{"compound": "tetragonal K3O(NO2)", "space_group": "No. 108", "system": "(310) facet, O termination above half a plane of N and K and, on the other side, O termination above half a plane of N, O, K, K and K2O2", "method": "DFT-r2SCAN", "average surface energy of the two slab faces [J m⁻²]": 0.35, "directionally averaged mean tensile surface stress f [N/m]": 0.2}
{"compound": "NiAs-type TiS", "system": "(10-11) facet, S termination above Ti and, on the other side, Ti termination above S", "method": "DFT-r2SCAN", "average surface energy of the two slab faces [J m⁻²]": 1.37, "directionally averaged mean tensile surface stress f [N/m]": 0.3}
{"compound": "tetragonal Mn6Ga2C", "space_group": "No. 123", "system": "(101) facet, MnGa termination above 2 Mn and, on the other side, Mn2C termination above MnGa", "method": "DFT-r2SCAN", "average surface energy of the two slab faces [J m⁻²]": 1.89, "directionally averaged mean tensile surface stress f [N/m]": 0.9}
{"compound": "orthorhombic Fe14GaGe", "space_group": "No. 65", "system": "(110) facet, Fe3Ga termination above 4 Fe and, on the other side, 4 Fe termination above Fe3Ge", "method": "DFT-r2SCAN", "average surface energy of the two slab faces [J m⁻²]": 2.35, "directionally averaged mean tensile surface stress f [N/m]": 1.7}